Computed values

HSE06 predicts that polar orthorhombic (Pca21) Hf0.5Zr0.5O2 with Y on 6.25% of the cation sites and F on 3.12% of the anion sites (stress-free, one quasi-random Hf15Zr15Y2O62F2 cell, single domain, axis 1 the long one and 3 along the polarization as counted from fluorite) (remark: not checked against measurements) has an e33 of -1.27 C/m2, an e31 of -1.83 C/m2, an e32 of -1.52 C/m2, an e15 of -0.31 C/m2 and an e24 of 0.56 C/m2. RPBE on rescaled r2SCAN geometries predicts that a suspended (110)-oriented film, 0.34 nm in thickness, of PtAl [P2_13] (conduction along [1-10] at 300 K, slab of 6 atomic layers cleaved to leave Al 0.65 Å above the underlying Al/Pt plane on each face) (remark: not checked against measurements) has a ballistic conductance per unit width of 2.31 G₀/nm, a G_ballistic/A of 0.513 ×10¹⁵ S/m², a ballistic conductance per area normalized to the bulk value of 2.27 and a relative conductivity σ/σ_bulk (constant-τ approximation, same τ for both) of 1.86. optB88-vdW//r2SCAN+rVV10 predicts that the reaction Ru(tmm)(CO)3 → Ru(tmm)(CO)2* + CO (Ru(tmm)(CO)3 = tricarbonyl(trimethylenemethane)ruthenium) at a full inhibitor layer of butanethiol (bound by BuSH + OH* → C4H9S* + H2O; 3.1 per nm²) on a-Ta2O5 slab with 4.7 surface OH per nm² (lateral cell area: 1.27 nm²) (remark: not checked against measurements; from a constrained structure, not a true saddle; one patch of a glass that a learned potential made; the slab has a lower form) has an apparent activation energy relative to the separated reactants of 0.88 eV, an activation barrier from the adsorbed state of 1.73 eV and a shift of the transition-state energy by the inhibitor, inhibited less uninhibited surface, each at its best site of 0.34 eV. optB88-vdW//r2SCAN+rVV10 predicts that the reaction O-H* + SiMe3(NMe2) → O-SiMe3* + HNMe2 (SiMe3(NMe2) = (dimethylamino)trimethylsilane) on a-TiO2 slab with 4.1 surface OH per nm² (lateral cell area: 1.46 nm²) (remark: not checked against measurements; one patch of a glass that a learned potential made) has an adsorbed-product state energy with respect to the isolated reactants of -1.77 eV, an overall reaction energy, separated reactants to separated products of -1.32 eV and a gaseous product desorption energy of 0.45 eV.